{"formula": "tetragonal Nd₂ScSi₂", "sg": "P4/mbm", "xc": "r2SCAN", "resistivity times mean free path along worst axis [×10⁻¹⁶ Ω m²]": 32.6, "spin polarisation of current [%]": 19}
{"formula": "rhombohedral BaMg(SO₄)₂", "sg": "R-3", "xc": "r2SCAN", "elastic constant (C15) [GPa]": 0.9}